crystal & case & method & remark & result \\
\hline
GaSb & In_Ga defect, chemical potentials referenced to the elemental phases & rev-vdW-DF2 with HSE06 band edges & an unsure finite-size correction; not checked against measurements & formation energy for EF in the middle of the band gap 0.36 eV; most stable charge state with the Fermi level at midgap 0.00 e \\
amorphous Si2N2O (1.7 NH2/nm², 3.4 OH/nm², 3.4 NH/nm²) & reaction O-H* + HfCl4 → O-HfCl3* + HCl at a full inhibitor layer of (dimethylamino)trimethylsilane (bound by SiMe3(NMe2) + H* → SiC3H9* + C2H7N; 2.5 per nm²), 1.18 nm² surface unit cell, gas-phase pressure of 10 Pa & transition-state theory on r2SCAN+rVV10 & not checked against measurements; from a constrained structure, not a true saddle; its edge-sharing tetrahedra may be unusually reactive; one patch of a glass that a learned potential made; the slab has a lower form; with estimated vibrations & log10 of net reaction events per site per second at 150 °C, disregarding competing reactions -21.3; log10 of net reaction events per site per second at 250 °C, disregarding competing reactions -17.5; log10 of net reaction events per site per second at 350 °C, disregarding competing reactions -14.9 \\